Computed values

crystal; symmetry; case; theory; result
cubic indium(III) phosphide; F-43m, cubic; nitrogen on the phosphorus sublattice at the P-core 30° Shockley partial dislocation, Burgers vector 1/6⟨112⟩, line along ⟨110⟩, glide plane (111), core structure: glide set, with its core atoms paired along the line, one defect per 16.7 Å of line; r²SCAN; "d_NN(N) at the dislocation core, q = 0 2.21 angstrom; Löwdin charge on N at the dislocation core in charge state 0 -0.82 e; lowest-energy site to core center distance (q = 0) 4.0 angstrom; Voronoi excess volume, before segregation, of its most favourable core site at charge 0 -5.0 %"
cubic boron phosphide; F-43m, cubic; nitrogen on the phosphorus sublattice at the P-core 30° Shockley partial dislocation, Burgers vector 1/6⟨112⟩, line along ⟨110⟩, glide plane (111), core structure: glide set, with its core atoms paired along the line, one defect per 12.8 Å of line; r²SCAN; "d_NN(N) at the dislocation core, q = -1 1.54 angstrom; Löwdin charge on N at the dislocation core in charge state -1 -0.40 e; local magnetic moment of N at the dislocation core, charge state -1 (Hirshfeld partitioning) 0.07 Bohr magnetons; lowest-energy site to core center distance (q = -1) 0.9 angstrom; Voronoi excess volume, before segregation, of its most favourable core site at charge -1 10.0 %"